Q: What does DFT-PBEsol give for Zn$_6$Hg$_2$S$_6$TeSe (space group Imm2)?
A: The cell volume per atom is 22.1 Å^3/atom.

Q: What does DFT-PBEsol give for the (100) surface of SrYGa4 (space group I-4m2) (6.3 Å film)?
A: The DOS near E$_F$ (about ±0.2 eV) is 0.790 states/eV per atom.